NiPtCu3 (Imm2) | HSE06 | DOS near EF (about ±0.2 eV) 0.398 states/eV per atom
Mo5Cu2 (C2/m) | r²SCAN | unit cell dimension a 13.04 Å | lattice constant b 2.585 Å | c 6.763 Å | ρ_calc 9.762 g/cm^3 | average distance from each atom to its closest neighbor 2.585 Å | conventional-cell β 115.1 deg
Ba4TeSI2 (P2/m) | r²SCAN | V/N 40.5 Å3/atom
AlGaSSe2 (P43) | GGA-PBEsol | E_f -0.71 eV per atom